With PBE, we obtain for Li2TaNbO6 [R-3] (+1.5% shear strain between [11-20] and [1-100]) (remark: doubtful) a hole mass (harmonic mean over directions) of 1.780 m_e.
With PBEsol, we obtain for YLuO3 [P3m1] a hole mass (harmonic mean over directions) of 0.800 m_e, a shear modulus (Hill average) of 50.36 GPa, a Young's modulus (Hill average) of 136.7 GPa, an elastic constant C11 of 272.0 GPa and an elastic constant C12 of 160.1 GPa.
With PBE+D3(BJ), we obtain for InGa3Se4 [P3m1] a hole mass (harmonic mean over directions) of 0.171 m_e.
Calculations on InAl7N8 [P4/mmm] ((001)-plane biaxial strain: +1%) with PBEsol yield a hole mass (harmonic mean over directions) of 0.444 m_e, an energy relative to the unstrained cell of 2.459 meV/atom and a mean in-plane stress, positive in tension of 4.288 GPa.
Calculations on Zn2SO4 [P2/c] with r²SCAN+rVV10 yield a hole mass (harmonic mean over directions) of 0.694 m_e.
Calculations on GaAlSb2 [Cm] (uniaxial [001] strain of +0.8%) with PBE yield a hole mass (harmonic mean over directions) of 0.132 m_e.
With PBEsol+D3, we obtain for Al3SbAs2 [P3m1] ((0001)-plane biaxial strain: -1.5%) a hole mass (harmonic mean over directions) of 0.240 m_e, an energy relative to the unstrained cell of 5.101 meV/atom and a mean in-plane stress, positive in tension of -2.218 GPa.
Calculations on hafnium titanate [P4/mmm] with PBEsol (remark: doubtful) yield a hole mass (harmonic mean over directions) of 0.628 m_e.
With GLLB-SC, we obtain for orthorhombic tridymite (SiO2) [C2221] (remark: doubtful) a hole mass (harmonic mean over directions) of 2.864 m_e.
With r2SCAN, we obtain for HfZrSi2O8 [C2/m] (remark: doubtful) a hole mass (harmonic mean over directions) of 2.555 m_e.
Calculations on lead diselenite [P2_1/c] (uniaxial [010] strain of -0.5%) with r²SCAN+rVV10 yield a hole mass (harmonic mean over directions) of 1.520 m_e.
In experiments on Si (Fd-3m) at ambient pressure, the hole mass is 0.56 m_e (averaged mass). With PBE, we obtain for silicon [I-43m] (P = 0.5 GPa) a hole mass (harmonic mean over directions) of 0.417 m_e.
Calculations on aluminium tantalate [C2/m] (uniaxial [010] strain of -0.75%) with PBEsol yield a hole mass (harmonic mean over directions) of 2.606 m_e, an energy relative to the unstrained cell of 0.688 meV/atom and a uniaxial stress, positive in tension of -2.246 GPa.
Calculations on AlBAsSb [R3m] with PBE yield a hole mass (harmonic mean over directions) of 0.201 m_e, a shear modulus (Hill average) of 52.99 GPa, a Young's modulus (Hill average) of 129.2 GPa, an elastic constant C11 of 153.8 GPa and an elastic constant C12 of 36.97 GPa.
Calculations on W3MoO12 [P4mm] with PBEsol (remark: doubtful) yield a hole mass (harmonic mean over directions) of 1.639 m_e.
Calculations on GeSiO4 [P2_1] with r2SCAN (remark: doubtful) yield a hole mass (harmonic mean over directions) of 2.916 m_e.
With PBE+D3(BJ), we obtain for AlB2N3 [Imm2] ([010], [001] shear strain component = +0.75%) a hole mass (harmonic mean over directions) of 0.752 m_e.
Calculations on InAlSb2 [R3m] with PBEsol yield a hole mass (harmonic mean over directions) of 0.072 m_e.
With PBE, we obtain for HfTiZr2Se8 [I-42m] (remark: doubtful: the gap is so narrow that the bands may be inverted) a hole mass (harmonic mean over directions) of 0.367 m_e.
With r2SCAN, we obtain for HfSnSi2O8 [P3] (P = 4 GPa) a hole mass (harmonic mean over directions) of 2.688 m_e.
With PBE, we obtain for ZnCdW2O8 [P2] (+0.8% uniaxial strain along [100]) (remark: doubtful) a hole mass (harmonic mean over directions) of 1.178 m_e.
Calculations on RbThCuS3 [Cmcm] with r²SCAN+D4+SOC (remark: doubtful) yield a hole mass (harmonic mean over directions) of 1.166 m_e.
Calculations on defect chalcopyrite CdAl2Te4 (+3% (001) biaxial strain, out-of-plane dimension fixed) with r²SCAN+rVV10 yield a hole mass (harmonic mean over directions) of 0.367 m_e.
Calculations on Hf3ZrO8 [P-4m2] (+1.5% (100) biaxial strain, out-of-plane dimension fixed) with PBEsol (remark: doubtful) yield a hole mass (harmonic mean over directions) of 1.211 m_e.
Calculations on In2SeS [P-3m1] with PBEsol+D3(BJ) yield a hole mass (harmonic mean over directions) of 0.168 m_e.
With PBEsol+D3, we obtain for Mg2CdZn2O5 [R3m] (R3m order with 30% unlike pairs) a hole mass (harmonic mean over directions) of 0.797 m_e.
Calculations on SrSc2HfO6 [P4/mmm] with PBEsol (remark: doubtful) yield a hole mass (harmonic mean over directions) of 0.983 m_e.
Calculations on cadmium metastannate [R32] (uniaxial [1-100] strain of +2.25%) with PBEsol (remark: doubtful) yield a hole mass (harmonic mean over directions) of 1.647 m_e.
Calculations on an isolated sheet of Ge5SnO6 with PBE yield a hole mass (harmonic mean over directions) of 1.876 m_e.
With PBE, we obtain for In2AlGaTe6 [P1] a hole mass (harmonic mean over directions) of 0.318 m_e.
With r2SCAN, we obtain for rock-salt rubidium bromide [Fm-3m] (P = 3 GPa) a hole mass (harmonic mean over directions) of 1.212 m_e.
Calculations on geikielite (MgTiO3) [R-3] (at 2.5 GPa) with PBEsol (remark: doubtful) yield a hole mass (harmonic mean over directions) of 2.438 m_e.